Calculated properties

HSE predicts that Sr₂MgZn in R3m has a formation energy of -0.04 eV/atom.

BEEF-vdW predicts that Ba2IrZnN in P4/mmm has a formation energy of -0.46 eV/atom.

r²SCAN predicts that BaSnSb2O8 in P-3m1 has a formation energy of -1.69 eV/atom.

DFT-LDA predicts that TiCrSe₂ in P3̄1m (remark: doubtful: it includes the strain energy of another functional's geometry) has a formation energy of -0.63 eV/atom.

optPBE-vdW predicts that In₃GaTe₄I₄ in P1 has a formation energy of -0.55 eV/atom.

optB86b-vdW predicts that Rb₄H₄TeS₃ in Cm (remark: doubtful: it includes the strain energy of another functional's geometry) has a formation energy of -0.68 eV/atom.

PET-OMat-S (machine-learned potential) predicts that Li₄AgCl₅ in R3m has a formation energy of -1.70 eV/atom.

MS2 gives TlPbGaF₆ in P3 a formation energy of -2.21 eV/atom.

DFT-LDA gives CsLiCdTeSe in C222₁ a formation energy of -1.04 eV/atom.

PET-OMat-S (machine-learned potential) gives Ti₄MgC₂P in P6̄m2 a formation energy of -0.76 eV/atom.

HSE gives NiIn₂ in P4/mmm a formation energy of -0.16 eV/atom.

r²SCAN+D3(BJ) gives BiAs₃S₂Te₄ in R3m a formation energy of -0.07 eV/atom.

r²SCAN+SOC predicts that HfVCS in P6̄m2 has a formation energy of -1.15 eV/atom.

r²SCAN+SOC predicts that LaScSe₃ in Pnma (remark: doubtful: it includes the strain energy of another functional's geometry) has a formation energy of -2.19 eV/atom.

HSE gives MgTaPt₂ in P4/mmm a formation energy of -0.88 eV/atom.

rev-vdW-DF2 gives Zr₅ScRu₂Pt₄ in I4mm (remark: doubtful: it includes the strain energy of another functional's geometry) a formation energy of -0.89 eV/atom.

r²SCAN predicts that KICl₂ in P6₃/mmc has a formation energy of -1.29 eV/atom.

MACE-MPA-0 (machine-learned potential) gives L10 VPt a formation energy of -0.56 eV/atom.

r²SCAN gives Pb2ZnS3 in Cmcm a formation energy of -0.63 eV/atom.

PET-OMat-S (machine-learned potential) predicts that ZrTaW₂Ge₂ in P4mm has a formation energy of -0.23 eV/atom.

BEEF-vdW predicts that CuHg₂InTeS₃ in P1 has a formation energy of -0.26 eV/atom.

GGA-PBEsol predicts that Cs2AgRhCl6 in P-3m1 has a formation energy of -1.25 eV/atom.

r²SCAN predicts that Ca₂Pd in I4/mmm has a formation energy of -0.48 eV/atom.

DFT-LDA gives IrRuPt₂O₈ in Immm (remark: doubtful: it includes the strain energy of another functional's geometry) a formation energy of -1.09 eV/atom.